First-principles data

[DFT-r2SCAN] (110)-oriented CaHf4Zn5 surface (#123), d_slab = 9.4 Å: surface formation energy = 1.53 J m-2